Calculated properties

## Sr2TiSnO6 [I4/m, #87]
LDA results
remark: doubtful: the cell and its end members may not have kept one structure
energy of mixing from SrTiO3 and SrSnO3 in the I4/mcm structure: 4.600 meV/atom